La3O7V (space group P6_3, no. 173), calcium dopant on a lanthanum site by derived from HSE06, and from the study of a defect (r2SCAN, against HSE06's band edges, with one trapped carrier's self-interaction removed) -> energy separation between the dopant's acceptor level and the closer band edge 1.08 eV
AgCoO2 (space group P63/mmc), (10-11) surface, no spin by r2SCAN+U+rVV10 (remark: may be polar) -> E_surf 1.80 J/m^2
HfSiO4 (space group I41/amd) by DFT-HSE06 -> magnetic moment per atom 0.00 μB per atom
CsHf3N4 (space group P6_3/mmc, no. 194) by DFT-r2SCAN -> elastic shear modulus 90 GPa, modulus of elasticity 225 GPa
Pd3B2 (space group Pbcn), no spin by DFT-r2SCAN -> volume per atom 11.9 Å^3/atom
Al7BiNi10 (space group I4/mmm, no. 139) by DFT-r2SCAN -> volume per atom 12.9 Å^3/atom
Ti10O19 (space group C2/m) by DFT-PBEsol -> K_0 182 GPa
PPt8Te7 (space group R3m, no. 160) by DFT-r2SCAN -> D(E_F) 0.47 per eV per atom
chalcopyrite AgGaSe2 (space group I-42d), (211) surface by r2SCAN+rVV10 -> E_surf 0.59 J/m^2
Ba2F2K2Nb10O17Zr2 (space group I4/mmm, no. 139) by DFT-r2SCAN -> volume per atom 13.9 Å^3/atom
Au3K2O8Si4 (space group Pmmm, no. 47) by DFT-r2SCAN -> formation energy -2.13 eV atom⁻¹
Cs2LiAlAs2 (space group Ibam) by DFT-r2SCAN -> formation energy -0.78 eV atom⁻¹
Th4O7 (space group Fd-3m), (111) surface by r2SCAN+rVV10 -> E_surf 1.10 J/m^2
HfLu2O4Se (space group R-3m, no. 166) by an optimally tuned hybrid with spin-orbit coupling -> computed energy band gap 4.22 eV
N16Zr15 (space group P-1, no. 2) by DFT-r2SCAN -> elastic shear modulus 156 GPa, modulus of elasticity 387 GPa
Sr5Ru3H16 (space group R3m) by DFT-r2SCAN -> computed energy band gap 1.40 eV
N3ScTi5 (space group C2/m, no. 12) by DFT-r2SCAN -> theoretical density 4.72 g/cm^3, decomposition energy ΔE_d (compound minus competing phases) 45 meV per atom, cohesive energy (E_coh) 6.06 eV atom⁻¹, D(E_F) 0.43 per eV per atom
B4CdMo4Pb (space group I-42m, no. 121), (001) facet, slab: large by RPBE -> RPBE adsorption energy of H 0.52 eV
AgO6Ta2 (space group Pbcn, no. 60) by DFT-r2SCAN -> K_0 134 GPa
Y2Ni (space group P3m1) by DFT-r2SCAN -> volume per atom 24.6 Å^3/atom
CaCs7F23Te5 (space group P-1, no. 2) by r2SCAN+rVV10 -> theoretical density 4.50 g/cm^3, decomposition energy ΔE_d (compound minus competing phases) 112 meV per atom, cohesive energy (E_coh) 3.74 eV atom⁻¹
BaHfN2 (space group P4/nmm, no. 129) by HSE06 with spin-orbit coupling where it matters, at 300 K -> valence-band DOS effective mass m_d* from HSE06 0.97 m0
K4Li4Mo3Se7 (space group Fm-3m) by DFT-HSE06 -> computed minimum vertical gap between the valence and conduction bands 1.61 eV, computed electronic band gap E_g with SOC included 1.39 eV
C3Pb4Zr6 (space group R-3m, no. 166) by DFT-r2SCAN -> formation energy -0.70 eV atom⁻¹
Er2RhSi3 (space group Fddd, no. 70), (001) facet by DFT-r2SCAN -> E_surf 1.75 J/m^2
Fe3AlSb (space group I4/m) by DFT-r2SCAN -> volume per atom 16.1 Å^3/atom
Hf2OsTa (space group Fm-3m, no. 225) by DFT-r2SCAN -> magnetic moment per atom 0.00 μB per atom
pyrochlore lead pyrotantalate by r2SCAN+rVV10 -> elastic shear modulus 93 GPa, modulus of elasticity 236 GPa
KS6Sc3Zr2 (space group R-3m, no. 166) by DFT-r2SCAN -> volume per atom 19.3 Å^3/atom
vanadyl arsenate (space group Cc, no. 9), (110) facet by r2SCAN+rVV10 (remark: may be polar) -> E_surf 0.92 J/m^2
Si4U5 (space group P6/mmm, no. 191) by DFT-r2SCAN -> volume per atom 21.6 Å^3/atom
MnO4SnZn (space group P4_122, no. 91) by DFT-r2SCAN -> maximum local magnetic moment 4.10 Bohr magnetons, μ_0M 0.00 T, lowest energy among non-FM spin configurations, referenced to FM -52 meV per magnetic atom